Simulation summary

(OH + H)/Si(100)-(2×1) (one pair per dimer, all OH on one side of the row), Cl atom (bonded to Si of the surface) of reacted PCl3 (split into Cl2P (on Si) and Cl (on Si)), coverage 0.85 per nm² | r2SCAN ΔSCF on r2SCAN+rVV10 geometries (remark: not checked against measurements; the surface is metastable, as it has a lower form; other products may be lower) | core-level Cl 2p3/2 binding-energy shift (relative to Cl bonded to P in gaseous PCl3): -2.50 eV | initial-state part of the Cl 2p3/2 shift (relative to Cl bonded to P in gaseous PCl3): -0.71 eV | final-state (screening) part of the Cl 2p3/2 shift (relative to Cl bonded to P in gaseous PCl3): -1.79 eV
clean (0001) surface of titanium, O atom (in CHO2; bonded to C, and to 3 Ti of the surface; one of 2 alike) of reacted HCOOH (split into CHO2 (on Ti) and H (on Ti)), coverage 0.84 per nm² | RPBE ΔSCF on r2SCAN+rVV10 geometries (remark: not checked against measurements; other products may be lower) | core-level O 1s binding-energy shift (relative to O bonded to C in gaseous HCOOH, after adding the adsorbate-free surface's work function): -2.35 eV
H-terminated Ge(110) (one H per surface Ge atom), etch step (*Ge)(*GeH)2GeH + HBr(g) → (*GeH)2GeHBr + *GeH (HBr breaking the Ge-Ge back bond), 1.36 nm² cell | r2SCAN+rVV10 | change in the cell's outward dipole (at the transition state, from the surface before the step): -0.32 e Å | Hirshfeld charge of the reacting Br atom (at the transition state): -0.15 e | Hirshfeld charge of the reacting H atom (at the transition state): -0.03 e | change in the cell's outward dipole (with the products adsorbed, from the surface before the step): -0.16 e Å
AlOs in Pm-3m, free-standing (110) slab, 0.21 nm thick,, 1 atomic layer | RPBE on rescaled r2SCAN geometries (remark: this method missed its lab check on elements' work functions; the relaxation wasn't fully converged) | work function: 4.75 eV